Formula & System & Method & Remark & Result \\
\hline
amorphous HfO$_{2}$ surface bearing 6.7 OH groups per nm² & reaction O-[C6H15Si]* + Hf(NMe2)4 → O-Hf(NMe2)3* + [C6H15Si]NMe2 (Hf(NMe2)4 = tetrakis(dimethylamido)hafnium) at a full inhibitor layer of butyl(dimethylamino)dimethylsilane (bound by SiMe2(nBu)(NMe2) + H* → SiC6H15* + C2H7N; 2.5 per nm²), 1.19 nm² slab cell, gas phase at 10 Pa & transition-state theory on rev-vdW-DF2//r2SCAN+rVV10 & not checked against measurements; from a constrained structure, not a true saddle; one patch of a glass that a learned potential made; the final products' energy is unknown; with estimated vibrations & log10 of the site-normalized net reaction rate in s⁻¹ at 150 °C, with competing channels neglected -54.0; log10 of the site-normalized net reaction rate in s⁻¹ at 250 °C, with competing channels neglected -45.2; log10 of the site-normalized net reaction rate in s⁻¹ at 350 °C, with competing channels neglected -39.2 \\
amorphous WO3 with 4.1 OH per nm² (a model of tungsten's native oxide), carrying the product of O-H* + Ru(dmbd)(CO)3 → O-Ru(CO)3(dmbd·H)* & reaction Ru(CO)3(dmbd·H)* + H2 → RuH(CO)3(dmbd·H)* + H* (with that H on an atom that held the fragment), 1.46 nm² slab cell, gas phase at 10 Pa & transition-state theory on rev-vdW-DF2//r2SCAN+rVV10 & not checked against measurements; a by-product's leaving isn't counted; a product has no bond to the surface, and might desorb; an unconfirmed saddle; one patch of a glass that a learned potential made; other bonds change too; the product can fall back, so it assumes a further step that takes 1 s; with estimated vibrations & log10 of the site-normalized net reaction rate in s⁻¹ at 150 °C, with competing channels neglected -10.5; log10 of the site-normalized net reaction rate in s⁻¹ at 250 °C, with competing channels neglected -10.0; log10 of the site-normalized net reaction rate in s⁻¹ at 350 °C, with competing channels neglected -10.0; log10 of the site-normalized net reaction rate in s⁻¹ at 450 °C, with competing channels neglected -10.0 \\
amorphous Al$_{2}$O$_{3}$ at 7.2 OH per nm² with surface O-MoOF$_{3}$* formed via O-H* + MoOF$_{4}$ → O-MoOF$_{3}$* + HF & reaction MoOF3* + H2 → MoHOF2* + HF, 1.11 nm² slab cell, gas phase at 10 Pa & transition-state theory on optB88-vdW//r2SCAN+rVV10 & not checked against measurements; a lower path may exist; one patch of a glass that a learned potential made; the slab has a lower form & log10 of the site-normalized net reaction rate in s⁻¹ at 150 °C, with competing channels neglected -13.5; log10 of the site-normalized net reaction rate in s⁻¹ at 250 °C, with competing channels neglected -10.4; log10 of the site-normalized net reaction rate in s⁻¹ at 350 °C, with competing channels neglected -8.4; log10 of the site-normalized net reaction rate in s⁻¹ at 450 °C, with competing channels neglected -6.9 \\
dimerized Si(100)-(2×1) slab bearing one NH$_{2}$ per dimer along one side of the row and one H per dimer along the other & reaction [C4H9S]* + Ru(tmm)(CO)3 → [C4H9S]Ru(tmm)(CO)2* + CO (Ru(tmm)(CO)3 = tricarbonyl(trimethylenemethane)ruthenium) at a full inhibitor layer of butanethiol (bound by BuSH + NH2* → C4H9S* + NH3; 3.4 per nm²), 1.18 nm² slab cell, gas phase at 10 Pa & transition-state theory on r2SCAN+rVV10 & not checked against measurements; a spectator ligand has slipped on or left its metal; an unconfirmed saddle; with estimated vibrations & log10 of the site-normalized net reaction rate in s⁻¹ at 150 °C, with competing channels neglected -21.0; log10 of the site-normalized net reaction rate in s⁻¹ at 250 °C, with competing channels neglected -17.0; log10 of the site-normalized net reaction rate in s⁻¹ at 350 °C, with competing channels neglected -14.2 \\
clean Ru(10$\bar{1}$0) & reaction [C6H5N]H* + MoO2Cl2 → [C6H5N]MoOCl2(OH)* at a full inhibitor layer of aniline (bound by aniline → C6H6N* + ½ H2; 3.3 per nm²), 0.92 nm² slab cell, gas phase at 10 Pa & transition-state theory on optB88-vdW//r2SCAN+rVV10 & not checked against measurements; an unconfirmed saddle; its electronic state is in doubt; r2SCAN+rVV10's magnetism here may be an artefact; the product can fall back, so it assumes a further step that takes 1 s; with estimated vibrations & log10 of the site-normalized net reaction rate in s⁻¹ at 250 °C, with competing channels neglected -5.2; log10 of the site-normalized net reaction rate in s⁻¹ at 400 °C, with competing channels neglected -7.0; log10 of the site-normalized net reaction rate in s⁻¹ at 550 °C, with competing channels neglected -8.2 \\
hydroxylated wz-ZnO(0001) slab with a bridging OH surface density of 5.6 nm⁻² & reaction Hf(NMe2)4 → Hf(NMe2)3* + NMe2* (Hf(NMe2)4 = tetrakis(dimethylamido)hafnium) at a full inhibitor layer of aniline (bound by aniline + OH* → C6H6N* + H2O; 4.9 per nm²), 1.44 nm² slab cell, gas phase at 10 Pa & transition-state theory on optB88-vdW//r2SCAN+rVV10 & not checked against measurements; from a constrained structure, not a true saddle; the final products' energy is unknown; the polar slab has an unscreened field; with estimated vibrations & log10 of the site-normalized net reaction rate in s⁻¹ at 150 °C, with competing channels neglected -96.5; log10 of the site-normalized net reaction rate in s⁻¹ at 250 °C, with competing channels neglected -79.5; log10 of the site-normalized net reaction rate in s⁻¹ at 350 °C, with competing channels neglected -68.0 \\
uncovered cubic TaN(100) in a distorted form & reaction MoCl5 → MoCl4* + Cl* at a full inhibitor layer of butylphosphonic acid (bound by BuPO3H2 → PC4H10O3* + ½ H2; 5.2 per nm²), 1.54 nm² slab cell, gas phase at 10 Pa & transition-state theory on rev-vdW-DF2//r2SCAN+rVV10 & not checked against measurements; a structure isn't fully relaxed; each molecule is taken to wait as the bound ion; from a constrained structure, not a true saddle; its electronic state is in doubt; the adsorbed precursor is ionized, so this holds only at about one per cell; the final products' energy is unknown; the ideal slab's distortion is peculiar to this cell; with estimated vibrations & log10 of the site-normalized net reaction rate in s⁻¹ at 250 °C, with competing channels neglected -46.4; log10 of the site-normalized net reaction rate in s⁻¹ at 400 °C, with competing channels neglected -35.7; log10 of the site-normalized net reaction rate in s⁻¹ at 550 °C, with competing channels neglected -29.6 \\
bare Mo(110) & reaction MoF6 → MoF4* + F* + F* at a full inhibitor layer of butylphosphonic acid (bound by BuPO3H2 → PC4H10O3* + ½ H2; 5.9 per nm²), less one molecule per cell,, 1.54 nm² cell, gas at 10 Pa & transition-state theory on optB88-vdW//r2SCAN+rVV10 & not checked against measurements; each molecule is taken to wait as the bound ion; from a constrained structure, not a true saddle; its electronic state is in doubt; other bonds change too; the adsorbed precursor is ionized, so this holds only at about one per cell; the final products' energy is unknown; the reference layer relaxed to a lower form; the top may be a constrained point on the way into the layer; with estimated vibrations & log10 of the site-normalized net reaction rate in s⁻¹ at 250 °C, with competing channels neglected -19.0; log10 of the site-normalized net reaction rate in s⁻¹ at 400 °C, with competing channels neglected -12.0; log10 of the site-normalized net reaction rate in s⁻¹ at 550 °C, with competing channels neglected -7.7 \\
clean (100)-oriented TiN surface & reaction LaCp3 → C15H14La* + H* (by C-H scission, on the surface's metal atoms; LaCp3 = tris(cyclopentadienyl)lanthanum), 1.16 nm² slab cell, gas phase at 10 Pa & transition-state theory on rev-vdW-DF2//r2SCAN+rVV10 & this method missed its lab check on sticking probabilities; assumes that the H is carried off & log10 of the site-normalized net reaction rate in s⁻¹ at 150 °C, with competing channels neglected -2.1; log10 of the site-normalized net reaction rate in s⁻¹ at 250 °C, with competing channels neglected -1.9; log10 of the site-normalized net reaction rate in s⁻¹ at 350 °C, with competing channels neglected -1.8; log10 of the site-normalized net reaction rate in s⁻¹ at 450 °C, with competing channels neglected -1.6 \\
clean Co(0001) & reaction Ru(PhEt)(Et-chd) → Ru(Et-chd)* + PhEt* (Ru(PhEt)(Et-chd) = (1-ethyl-1,4-cyclohexadiene)(ethylbenzene)ruthenium), 1.47 nm² slab cell, gas phase at 10 Pa & transition-state theory on r2SCAN+rVV10 & this method missed its lab check on sticking probabilities; crowded by its periodic images; from a constrained structure, not a true saddle; the adsorbed molecule has a nearly broken bond; with estimated vibrations & log10 of the site-normalized net reaction rate in s⁻¹ at 150 °C, with competing channels neglected 4.2; log10 of the site-normalized net reaction rate in s⁻¹ at 250 °C, with competing channels neglected 4.1; log10 of the site-normalized net reaction rate in s⁻¹ at 350 °C, with competing channels neglected 4.1; log10 of the site-normalized net reaction rate in s⁻¹ at 450 °C, with competing channels neglected 4.0 \\
amorphous Ta$_{2}$O$_{5}$ surface bearing 4.7 OH groups per nm² & reaction O-H* + Ru(PhEt)(Et-chd) → O-Ru(Et-chd)(PhEt·H)* (Ru(PhEt)(Et-chd) = (1-ethyl-1,4-cyclohexadiene)(ethylbenzene)ruthenium), 1.27 nm² slab cell, gas phase at 10 Pa & transition-state theory on optB88-vdW//r2SCAN+rVV10 & r2SCAN+rVV10 missed its lab check on sticking probabilities; a lower path may exist; one patch of a glass that a learned potential made; the path runs on past a lower product; the product can fall back, so it assumes a further step that takes 1 s; the slab has a lower form; with estimated vibrations & log10 of the site-normalized net reaction rate in s⁻¹ at 150 °C, with competing channels neglected -8.3; log10 of the site-normalized net reaction rate in s⁻¹ at 250 °C, with competing channels neglected -7.2; log10 of the site-normalized net reaction rate in s⁻¹ at 350 °C, with competing channels neglected -8.3; log10 of the site-normalized net reaction rate in s⁻¹ at 450 °C, with competing channels neglected -9.4 \\
model ruthenium native oxide, disordered RuO$_{2}$ on Ru(0001), OH density 3.8 per nm² & reaction Ru(EtCp)2 → C14H17Ru* + H* (by C-H scission; Ru(EtCp)2 = bis(ethylcyclopentadienyl)ruthenium) at a full inhibitor layer of bis(dimethylamino)dimethylsilane (bound by SiMe2(NMe2)2 + H* → SiC4H12N* + C2H7N; 1.9 per nm²), 1.57 nm² slab cell, gas phase at 10 Pa & transition-state theory on rev-vdW-DF2//r2SCAN+rVV10 & not checked against measurements; an unconfirmed saddle; its electronic state is in doubt; one patch of a glass that a learned potential made; the product can fall back, so it assumes a further step that takes 1 s; with estimated vibrations & log10 of the site-normalized net reaction rate in s⁻¹ at 150 °C, with competing channels neglected -42.1; log10 of the site-normalized net reaction rate in s⁻¹ at 250 °C, with competing channels neglected -36.9; log10 of the site-normalized net reaction rate in s⁻¹ at 350 °C, with competing channels neglected -33.3 \\
clean Pt(111) & reaction Ru(tmm)(CO)3 → C7H5O3Ru* + H* (by C-H scission; Ru(tmm)(CO)3 = tricarbonyl(trimethylenemethane)ruthenium) at a full inhibitor layer of 3-hexyne (bound by hexyne → C6H9* + ½ H2; 3.0 per nm²), less one molecule per cell,, 1.67 nm² slab cell, gas phase at 10 Pa & transition-state theory on r2SCAN+rVV10 & not checked against measurements; assumes that the H is carried off; with estimated vibrations & log10 of the site-normalized net reaction rate in s⁻¹ at 150 °C, with competing channels neglected 1.0; log10 of the site-normalized net reaction rate in s⁻¹ at 250 °C, with competing channels neglected 0.5; log10 of the site-normalized net reaction rate in s⁻¹ at 350 °C, with competing channels neglected 0.1 \\
clean Cu(111) & reaction HfCp2Me2 → HfC11H13* + CH3* (HfCp2Me2 = bis(cyclopentadienyl)dimethylhafnium) at a full inhibitor layer of 3-hexyne (bound by hexyne → C6H9* + ½ H2; 2.7 per nm²), 1.48 nm² slab cell, gas phase at 10 Pa & transition-state theory on optB88-vdW//r2SCAN+rVV10 & not checked against measurements; a higher saddle may lie on the way; a surface atom is drawn up, over an unknown barrier; an unconfirmed saddle; the product can fall back, so it assumes a further step that takes 1 s; with estimated vibrations & log10 of the site-normalized net reaction rate in s⁻¹ at 150 °C, with competing channels neglected -40.2; log10 of the site-normalized net reaction rate in s⁻¹ at 250 °C, with competing channels neglected -35.2; log10 of the site-normalized net reaction rate in s⁻¹ at 350 °C, with competing channels neglected -31.8 \\
bare TiSi$_{2}$(001) in the C54 phase & reaction Hf(NMe2)4 → C8H23HfN4* + H* (by C-H scission; Hf(NMe2)4 = tetrakis(dimethylamido)hafnium) at a full inhibitor layer of trimethoxy(propyl)silane (bound by Si(nPr)(OMe)3 → SiC5H13O2* + CH3O*; 1.3 per nm²), 1.57 nm² slab cell, gas phase at 10 Pa & transition-state theory on optB88-vdW//r2SCAN+rVV10 & not checked against measurements; an unconfirmed saddle; assumes that the H is carried off; the slab has a lower form; with estimated vibrations & log10 of the site-normalized net reaction rate in s⁻¹ at 150 °C, with competing channels neglected -6.5; log10 of the site-normalized net reaction rate in s⁻¹ at 250 °C, with competing channels neglected -6.7; log10 of the site-normalized net reaction rate in s⁻¹ at 350 °C, with competing channels neglected -6.8 \\
amorphous SiO$_{2}$ surface bearing 4.1 OH groups per nm² & reaction O-H* + MoO2Cl2 → O-MoO2Cl* + HCl at a full inhibitor layer of (dimethylamino)dimethyl(octyl)silane (bound by SiMe2(nOct)(NMe2) + H* → SiC10H23* + C2H7N; 2.8 per nm²), 1.45 nm² slab cell, gas phase at 10 Pa & transition-state theory on ωB97M-V//r2SCAN+rVV10 & not checked against measurements; an unconfirmed saddle; one patch of a glass that a learned potential made; the separated products may be too high; the slab has a lower form; with estimated vibrations & log10 of the site-normalized net reaction rate in s⁻¹ at 250 °C, with competing channels neglected -14.2; log10 of the site-normalized net reaction rate in s⁻¹ at 400 °C, with competing channels neglected -11.1; log10 of the site-normalized net reaction rate in s⁻¹ at 550 °C, with competing channels neglected -9.1 \\
amorphous MoO3 with 4.1 OH per nm² (a model of molybdenum's native oxide), carrying the product of MoOCl4 → MoOCl3* + Cl* & reaction MoOCl3* + H2 → MoHCl3(OH)*, 1.46 nm² slab cell, gas phase at 10 Pa & transition-state theory on ωB97M-V//r2SCAN+rVV10 & not checked against measurements; one patch of a glass that a learned potential made; the precursor's own reaction is doubtful; the product can fall back, so it assumes a further step that takes 1 s; with estimated vibrations & log10 of the site-normalized net reaction rate in s⁻¹ at 150 °C, with competing channels neglected -26.0; log10 of the site-normalized net reaction rate in s⁻¹ at 250 °C, with competing channels neglected -21.6; log10 of the site-normalized net reaction rate in s⁻¹ at 350 °C, with competing channels neglected -20.0; log10 of the site-normalized net reaction rate in s⁻¹ at 450 °C, with competing channels neglected -18.9 \\
clean W(110) & reaction Ru(tmm)(CO)3 → C7H5O3Ru* + H* (by C-H scission; Ru(tmm)(CO)3 = tricarbonyl(trimethylenemethane)ruthenium) at a full inhibitor layer of butanethiol (bound by BuSH → C4H9S* + ½ H2; 6.1 per nm²), less one molecule per cell,, 1.48 nm² slab cell, gas phase at 10 Pa & transition-state theory on optB88-vdW//r2SCAN+rVV10 & not checked against measurements; assumes that the H is carried off; the reference layer relaxed to a lower form; with estimated vibrations & log10 of the site-normalized net reaction rate in s⁻¹ at 150 °C, with competing channels neglected -15.9; log10 of the site-normalized net reaction rate in s⁻¹ at 250 °C, with competing channels neglected -13.5; log10 of the site-normalized net reaction rate in s⁻¹ at 350 °C, with competing channels neglected -11.8 \\
hydroxylated rutile SnO2(110), with 4.7 terminal OH and 4.7 bridging OH per nm² & reaction O-H* + Ru(EtCp)2 → O-Ru(EtCp)* + EtCpH (Ru(EtCp)2 = bis(ethylcyclopentadienyl)ruthenium) at a full inhibitor layer of (dimethylamino)trimethylsilane (bound by SiMe3(NMe2) + H* → SiC3H9* + C2H7N; 2.3 per nm²), less one molecule per cell,, 1.29 nm² cell, gas at 10 Pa & transition-state theory on optB88-vdW//r2SCAN+rVV10 & not checked against measurements; from a constrained structure, not a true saddle; sensitive to the slab's thickness; the product can fall back, so it assumes a further step that takes 1 s; with estimated vibrations & log10 of the site-normalized net reaction rate in s⁻¹ at 150 °C, with competing channels neglected -12.7; log10 of the site-normalized net reaction rate in s⁻¹ at 250 °C, with competing channels neglected -11.2; log10 of the site-normalized net reaction rate in s⁻¹ at 350 °C, with competing channels neglected -8.8 \\
OH- and NH-terminated β-Si$_{3}$N$_{4}$(0001) (6.0 OH/nm², 6.0 NH/nm²) & reaction O-H* + Ru(C6H6)(chd) → O-Ru(C6H6)(chd·H)* (Ru(C6H6)(chd) = (benzene)(1,3-cyclohexadiene)ruthenium), 1.50 nm² slab cell, gas phase at 10 Pa & transition-state theory on r2SCAN+rVV10 & this method missed its lab check on sticking probabilities; a lower path may exist; the product can fall back, so it assumes a further step that takes 1 s; the saddle may be that of another motion; the slab has a lower form & log10 of the site-normalized net reaction rate in s⁻¹ at 150 °C, with competing channels neglected -14.2; log10 of the site-normalized net reaction rate in s⁻¹ at 250 °C, with competing channels neglected -14.4; log10 of the site-normalized net reaction rate in s⁻¹ at 350 °C, with competing channels neglected -14.5; log10 of the site-normalized net reaction rate in s⁻¹ at 450 °C, with competing channels neglected -14.5 \\
hydroxylated ($\bar{1}$11) surface of monoclinic ZrO$_{2}$, with 4.5 bridging OH groups per nm² & reaction Ru(acac)2(CO)2 → RuC12H14O6* (in which its C bonds to the surface's O; Ru(acac)2(CO)2 = bis(acetylacetonato)dicarbonylruthenium), 1.33 nm² slab cell, gas phase at 10 Pa & transition-state theory on ωB97M-V//r2SCAN+rVV10 & r2SCAN+rVV10 missed its lab check on sticking probabilities; crowded by its periodic images; includes a rearrangement of the surface; the adsorbed molecule has a nearly broken bond; the saddle may be that of another motion; with estimated vibrations & log10 of the site-normalized net reaction rate in s⁻¹ at 150 °C, with competing channels neglected -18.8; log10 of the site-normalized net reaction rate in s⁻¹ at 250 °C, with competing channels neglected -12.6; log10 of the site-normalized net reaction rate in s⁻¹ at 350 °C, with competing channels neglected -8.5; log10 of the site-normalized net reaction rate in s⁻¹ at 450 °C, with competing channels neglected -7.5 \\